First-principles data

At the HSE06 on r²SCAN geometries level, a Ga atom (bonded to 4 O; to 5 O without the defect; 3.43 Å from the defect) at an O vacancy holding one H (charge +1; as H on metal; the missing O was bonded to 1 In, 1 Ga and 1 Zn; nearest metals In at 1.7 Å, Ga at 2.1 Å, Zn at 2.2 Å, Zn at 2.8 Å and Ga at 3.0 Å) in melt-quenched amorphous InGaZnO4 (quench rate 3 K/ps) (remark: such values missed their lab check; a learned potential made the glass) shows a ⁷¹Ga quadrupolar coupling constant C_Q of -11.1 MHz.
According to CCSD(T)//ωB97X-D3(BJ), the electron-impact fragmentation of SiCl3(O2CH) gas into the cation SiCl2(O2CH)⁺ and the atomic anion Cl⁻ (remark: not checked against measurements) has a minimum energy thermochemically required for the reaction at 0 K of 7.91 eV.
At the r²SCAN+rVV10 level, the reaction MoCl4* → MoCl3* + Cl* (further dissociation; following MoCl5 → MoCl4* + Cl*; the grafted Mo is bonded to four W of the surface) on clean (110) surface of W (A = 1.13 nm² per surface cell) (remark: not checked against measurements; a structure isn't fully relaxed) shows a backward reaction barrier of 0.01 eV.
At the r²SCAN ΔSCF on HSE06 geometries level, an O atom (bonded to 2 Si at 1.64 to 1.65 Å with an angle of 167°; 2.6 Å into the amorphous SiO2 from the Si/SiO2 interface at the channel's lower face) in a stack of ZrO2/SiO2 on Si(001) (remark: atoms' shifts narrowly missed their lab check; one small model of the interface) shows an O 1s XPS chemical shift referenced to the mean line in the interior of the amorphous SiO2 above the channel of 0.19 eV.
At the LDA level, Ga0.75Sc0.25N:Gd (2.08 cat%), layered hexagonal structure with the layers fixed flat (stress-free, Ga35Sc12GdN48 SQS supercell, one configuration) (remark: not checked against measurements) shows an a-axis lattice parameter of 3.405 angstrom and a c lattice parameter of 4.528 angstrom.
At the r²SCAN+rVV10 level, the reaction O-H* + Zr(NMe2)4 → O-Zr(NMe2)3* + HNMe2 (Zr(NMe2)4 = tetrakis(dimethylamido)zirconium) on amorphous Al2O3 film surface with an areal OH density of 7.2/nm² (A = 1.11 nm² per cell) (remark: this method missed its lab check on barriers; crowded by its periodic images; one patch of a glass that a learned potential made; the slab has a lower form) shows an energy of the transition state with respect to the separated reactants of -2.04 eV.
According to PBE0-D3(BJ) on r²SCAN+rVV10 geometries, the reaction Si-O + H2O → Si-OH + H-O of one molecule with one Si-O bond in carbon-doped oxide (SiCOH) with one CH3 for every three Si (amorphous Si30C10O55H30 model) (site selected as typical, Si–O distance 1.62 Å, first shell of 4 O for the attacked Si and 2 Si for the leaving O, Si–O–Si = 132°) (remark: not checked against measurements; the glass is a bond-switching model) has an encounter complex energy relative to the infinitely separated molecule and glass of -0.43 eV.
According to ωB97M-V//ωB97X-D3(BJ), gaseous MoMeCl5 (name: pentachloro(methyl)molybdenum) has a Cl 3p contribution to the orbital from which the electron is removed in vertical ionisation of 79 %, a Mo 4d contribution to the orbital from which the electron is removed in vertical ionisation of 10 %, a C 2p contribution to the orbital from which the electron is removed in vertical ionisation of 7 % and a root-mean-square (RMS) radius of the orbital from which the electron is removed in vertical ionization of 1.9 angstrom.
At the harmonic transition-state theory on RPBE//rev-vdW-DF2 level, the dissociation of adsorbed AlCl into adsorbed Al and Cl on Co(0001) shows a decadic logarithm of the forward rate coefficient in s⁻¹ at 200 °C of 0.8, a decadic logarithm of the forward rate coefficient in s⁻¹ at 300 °C of 2.8, a decadic logarithm of the forward rate coefficient in s⁻¹ at 400 °C of 4.2, a log10 of the reverse rate coefficient in s⁻¹ per surface site at 300 °C, for unit coverages of the reacting species of 11.6 and a common logarithm of the reaction probability per molecule striking the surface from the gas at 300 °C of 0.0.
At the ωB97M-V//ωB97X-D3(BJ) level, gaseous ZnH(NEt2) (name: (diethylamido)hydridozinc) (remark: not checked against measurements; the ion is at best metastable) shows an AEA of -0.38 eV and a vertical detachment energy (VDE) of the anion of 0.66 eV.
At the B2GP-PLYP-D3(BJ)//ωB97X-D3(BJ) level, the gas-phase dissociation MoEtCl → MoEt + Cl (remark: not checked against measurements) shows a bond dissociation energy at 0 K of 4.45 eV.
According to rev-vdW-DF2, SiCl2F adsorbate on Mo5Si3(110), Si-terminated has a shortest interfacial Si–Mo bond, adsorbate Si to surface Mo of 2.47 angstrom, a shortest interfacial Cl–Mo bond, adsorbate Cl to surface Mo of 2.65 angstrom, an intra-adsorbate F–Si bond length of 1.62 angstrom and a longest Si–Cl bond in the adsorbed species of 2.18 angstrom.
At the PBEsol level, YPdIn (space group No. 189) (r2SCAN-optimized geometry) shows a resistivity–mean free path product for transport along a, constant-λ approximation of 22.3 ×10⁻¹⁶ Ω m², a ρ₀λ product along c (constant mean free path approximation) of 9.69 ×10⁻¹⁶ Ω m² and a ρλ product (constant mean free path, from the direction-averaged conductivity) of 15.6 ×10⁻¹⁶ Ω m².
At the PBE0-D3(BJ) level, the gas-phase reaction AlMe2(OMe) → AlMe2 + OMe (remark: not checked against measurements) shows a ΔH_diss(298 K) of the bond of 456.7 kJ/mol and a ΔS(298 K, 1 bar) for the reaction of 154 J/(mol K).
At the transition-state theory on r²SCAN+rVV10 level, the reaction MoO2Cl* + H2 → MoHOCl(OH)* on amorphous MoO3 with 4.1 OH per nm² (a model of molybdenum's native oxide), carrying the product of O-H* + MoO2Cl2 → O-MoO2Cl* + HCl (surface cell area 1.46 nm², p = 10 Pa) (remark: not checked against measurements; one patch of a glass that a learned potential made; the precursor's own reaction is doubtful; the product can fall back, so it assumes a further step that takes 1 s) shows a log10 of the net turnover frequency in s⁻¹ at 150 °C, neglecting competing reactions of -14.8, a log10 of the net turnover frequency in s⁻¹ at 250 °C, neglecting competing reactions of -13.3, a log10 of the net turnover frequency in s⁻¹ at 350 °C, neglecting competing reactions of -12.9 and a log10 of the net turnover frequency in s⁻¹ at 450 °C, neglecting competing reactions of -12.5.
At the HISS level, an O-O dimer formed by self-trapped holes (peroxide, defect charge +2) in a-Ga2O3 (on atoms at most a few Å from an O site at the VB maximum, starting Ga–O bond distances 1.87/1.98/2.07 Å) (remark: a learned potential made the glass; not checked against measurements, and a related check on crystals missed; a single hole may be bound too weakly; one site in one model) shows an effective U parameter (correlation energy) of -0.45 eV.
At the rev-vdW-DF2 level, H loss from adsorbed MoO(OH)Cl2 to give MoO2Cl2* and H* on β-Mo2N(001) with Mo/N termination (remark: this method puts whole depositions too far uphill) shows a ΔE_rxn (species adsorbed separately) of -0.61 eV.
At the HSE06 ΔSCF on r²SCAN+rVV10 geometries level, a C atom (bonded to 3 H and C; one of 8 alike) of gaseous tetraisopropoxohafnium (Hf(OiPr)4) (gas phase, single molecule) (remark: its lab check passed, but lacked some of these elements) shows a C 1s binding energy (referenced to the vacuum level, calibrated to one measured line) of 290.19 eV and a XPS chemical shift of C 1s vs. C bonded to 4 H in CH4(g) of -0.65 eV.
At the optB88-vdW//r²SCAN+rVV10 level, the reaction H2 → H* + H* on clean (110) surface of RuO2 (A = 1.18 nm² per cell) (remark: r2SCAN+rVV10 missed its lab check on barriers; its electronic state is in doubt; r2SCAN+rVV10's magnetism here may be an artefact) shows an activation barrier from the adsorbed state of 0.38 eV and an energy of the transition state with respect to the separated reactants of -0.11 eV.
According to DD-PBE0 on HSE06 geometries, interstitial Si in 3C-SiC (space group F-43m) (3C polytype, charge +1, spin 1/2, about Cs symmetry, nucleus: Si with 4 C at 1.85 to 1.97 Å and 1 Si at 2.48 Å, 2.48 Å from the atom with the most spin, mean of 2 alike) (remark: this charge is never the stable one; the state is in doubt; the isotropic part lacks core polarization) has a Si-29 contact hyperfine constant of -28.7 MHz and a silicon-29 dipolar hyperfine coupling constant (A∥ − A_iso)/2 of 0.30 MHz.
At the ωB97X-D3(BJ) level, gaseous MnH2⁻ (quintet, anion of: manganese dihydride) shows a mode 1 harmonic frequency (4 modes sorted low to high) of 433 cm⁻¹, a mode 2 harmonic frequency (4 modes sorted low to high) of 433 cm⁻¹, a mode 3 harmonic frequency (4 modes sorted low to high) of 1358 cm⁻¹ and a mode 4 harmonic frequency (4 modes sorted low to high) of 1499 cm⁻¹.
At the r²SCAN + transition-state theory with r²SCAN vibrations level, the Co vacancy on Si-terminated fluorite CoSi2(311) (bulk-terminated, minimum-surface-energy termination) (remark: this method missed its lab check on pure metals' adatoms; the vibrations may not be converged with the k-points; a lower path may exist; a lower form of the defect may exist; may depend on the cell's size; this ideal face wouldn't be stable in equilibrium) shows a log10[D_d (cm²/s)] along [0-11] at T = 300 °C of -12.5.
At the r2SCAN level, Zr incorporated on the Si sublattice paired with the H interstitial in α-quartz SiO2 (space group No. 154) (q = -1, point group C1) shows a length of the H–Si bond at the defect center in a supercell of 72 lattice sites with single-k-point sampling of 1.723 angstrom and a total spin moment m_spin of 0 μ_B.
At the rev-vdW-DF2 level, La_W defect in a free-standing 2H-WSe2 monolayer (remark: a lower bound, as the guest's own compounds aren't counted; not checked against measurements) shows a formation energy when neutral (W-rich, with La from double-hcp La) of 1.15 eV and a formation energy when neutral (Se-rich, with La from double-hcp La) of -0.33 eV.
At the r2SCAN level, self-trapped holes (a peroxide at charge +2) in amorphous In-Ga-Zn oxide (In:Ga:Zn = 4:1:1) (on atoms within a few Å of an O site at the top of the valence band, originally bonded to Zn at 2.01 Å, Zn at 2.02 Å, In at 2.13 Å, In at 2.27 Å, Fermi level at the conduction band minimum, against the perfect film) (remark: a learned potential made the glass; not checked against measurements, and a related check on crystals missed; one site in one model) shows a formation energy in charge state +2 of 1.99 eV.
According to r²SCAN-D4/SMD//B3LYP-D4, the aqueous cleavage of the Si-O bond of SiF3-OSO2OH (a cluster model of SiO2 in sulfuric acid) by HF (3 additional explicit water molecules, 1 M etchant, associative pathway, not the lowest path found) (remark: this method missed its lab check) has an activation free energy at 25 °C (largest rise from the reactants or any earlier minimum) of 17.4 kJ/mol.
According to transition-state theory on r²SCAN+rVV10, the Cu adatom on pseudomorphic 2 ML Ru/Ir(111) (remark: not checked against measurements; the program warned about an electronic state; the added element's arrangement is assumed; only a scale, as the barrier is under 3 kT) has an adatom hop rate per path along the easy diffusion direction at 250 °C of 1.4e+11 s⁻¹ and an adatom hop rate per path along the easy diffusion direction at 400 °C of 2.5e+11 s⁻¹.
According to r2SCAN, Bi segregant at the coincidence interface between Cu(111) and β-Si3N4(0001) (substitution at the most compressed Cu site, coverage one solute per 0.50 nm², 9 and 1 surface cells matched, relative rotation 0°, Si3N4 strained -0.3% and -0.3%) (remark: not checked against measurements; an idealized interface, with no sites tried inside the Si3N4) has a solute segregation energy, referenced to a substitutional site in bulk Cu (negative values favour segregation) of 0.06 eV.
According to r²SCAN on rescaled RPBE geometries, the He interstitial in Ni (space group No. 225) (ferromagnetic, under 1 bar of He, if no compound forms) (remark: not checked against measurements; this functional tends to overestimate metals' moments) has a log10 of the helium solubility (atoms per host atom) at 100 °C of -70.3, a log10 of the helium solubility (atoms per host atom) at 400 °C of -41.5 and a log10 of the helium solubility (atoms per host atom) at 800 °C of -28.1.
At the ωB97M-V//ωB97X-D3(BJ) level, gaseous AsO2H (name: hydridodioxoarsenic) (remark: not checked against measurements; spin-contaminated) shows a vertical detachment energy (VDE) of the anion of 2.99 eV.
At the PBEsol level, TiN (space group No. 225) (uniaxial strain ⊥ (100), zero transverse strain) shows a σ_true (tension, ε = 1.2%) of 7.33 GPa, a σ_true (tension, ε = 3%) of 16.3 GPa and a σ_true (tension, ε = 6%) of 27.3 GPa.
According to r²SCAN with spin–orbit coupling + Boltzmann transport with a constant mean free path, Zr3Al3C5 (space group No. 194) (r2SCAN-optimized geometry) (remark: not checked against measurements) has an orbital contribution to the transverse MR ratio (3-axis avg., B·λ = 100 T·nm) of 6.2 %, an orbital contribution to the transverse MR ratio (3-axis avg., B·λ = 1000 T·nm) of 140 %, a longitudinal orbital MR ratio [ρ(B) − ρ(0)]/ρ(0) at Bℓ = 100 T nm, three-axis mean of 0.024 % and a longitudinal orbital MR ratio [ρ(B) − ρ(0)]/ρ(0) at Bℓ = 1000 T nm, three-axis mean of 0.83 %.